{"formula": "monoclinic Rb₂LaThS₄", "sg": "P2/m, #10", "xc": "r²SCAN+rVV10", "average Bader charge of Rb [e]": 0.78, "average Bader charge of La [e]": 1.81, "average Bader charge of Th [e]": 2.22, "average Bader charge of S [e]": -1.39}
{"formula": "orthorhombic V₂N", "sg": "Pbcn, #60", "xc": "r2SCAN", "average Bader charge of V [e]": 0.89, "average Bader charge of N [e]": -1.78}
{"formula": "orthorhombic TbPdGe", "sg": "Imm2, #44", "xc": "r2SCAN", "average Bader charge of Tb [e]": 1.62, "average Bader charge of Pd [e]": -0.98, "average Bader charge of Ge [e]": -0.64}
{"formula": "monoclinic Zr₄IrPd₃", "sg": "Pm, #6", "xc": "r2SCAN", "average Bader charge of Zr [e]": 1.63, "average Bader charge of Ir [e]": -2.08, "average Bader charge of Pd [e]": -1.48}
{"formula": "monoclinic Ag₂CuInF₆", "sg": "P2₁/c, #14", "xc": "r2SCAN", "average Bader charge of Ag [e]": 0.76, "average Bader charge of Cu [e]": 1.00, "average Bader charge of In [e]": 2.11, "average Bader charge of F [e]": -0.77}
{"formula": "trigonal Sc₃Pd₂Cu", "sg": "P-3m1, #164", "xc": "r2SCAN", "average Bader charge of Sc [e]": 1.57, "average Bader charge of Pd [e]": -1.74, "average Bader charge of Cu [e]": -1.22}
{"formula": "Ba5Cu2S6", "sg": "Pbam", "xc": "r²SCAN+rVV10", "average Bader charge of Ba [e]": 1.45, "average Bader charge of Cu [e]": 0.35, "average Bader charge of S [e]": -1.32}
{"formula": "tetragonal RuRhPt₄", "sg": "P4/mmm, #123", "xc": "r2SCAN", "average Bader charge of Ru [e]": 0.42, "average Bader charge of Rh [e]": 0.25, "average Bader charge of Pt [e]": -0.17}
{"formula": "tetragonal Sr₂Au₄ZnAl₃", "sg": "P-4m2, #115", "xc": "r2SCAN", "average Bader charge of Sr [e]": 1.43, "average Bader charge of Au [e]": -1.94, "average Bader charge of Zn [e]": 0.27, "average Bader charge of Al [e]": 1.54}
{"formula": "Chevrel-phase DyMo₆Se₈", "xc": "r2SCAN", "average Bader charge of Dy [e]": 1.93, "average Bader charge of Mo [e]": 0.82, "average Bader charge of Se [e]": -0.85}
{"formula": "orthorhombic CuSiO₃", "sg": "Pmma, #51", "xc": "r²SCAN+rVV10", "average Bader charge of Cu [e]": 1.26, "average Bader charge of Si [e]": 3.32, "average Bader charge of O [e]": -1.53}
{"formula": "orthorhombic KCuPO₄", "sg": "Pbca, #61", "xc": "r²SCAN+U", "average Bader charge of K [e]": 0.89, "average Bader charge of Cu [e]": 1.25, "average Bader charge of P [e]": 3.85, "average Bader charge of O [e]": -1.50}
{"formula": "monoclinic VW₃Mo₆", "sg": "P2₁/m, #11", "xc": "r2SCAN", "average Bader charge of V [e]": 0.75, "average Bader charge of W [e]": -0.12, "average Bader charge of Mo [e]": -0.07}
{"formula": "Y5GeSe5", "sg": "C2/m", "xc": "r²SCAN+rVV10", "average Bader charge of Y [e]": 1.83, "average Bader charge of Ge [e]": -2.12, "average Bader charge of Se [e]": -1.41}
{"formula": "rhombohedral Li₃Y₃PuSe₈", "sg": "R-3m, #166", "xc": "r²SCAN+rVV10", "average Bader charge of Li [e]": 0.91, "average Bader charge of Y [e]": 1.96, "average Bader charge of Pu [e]": 1.81, "average Bader charge of Se [e]": -1.30}
{"formula": "tetragonal MgIn₁₉", "sg": "P4/mmm, #123", "xc": "r2SCAN", "average Bader charge of Mg [e]": 1.41, "average Bader charge of In [e]": -0.07}